DFT results

When the water-solvated [Sn(H2PO4)2(H2O)] complex (distorted trigonal pyramidal, singlet, ligand bound by 2 phosphoryl O, protonated at phosphoryl O ×4; ligand, in any protonation state: phosphate) is calculated with B3LYP-D4/C-PCM with no outer waters, the minimum Sn–O_phosphoryl distance is 2.160 angstrom, the longest bond length from Sn to the ligand's phosphoryl O is 2.179 angstrom and the bond length R(Sn–OH₂) is 2.338 angstrom.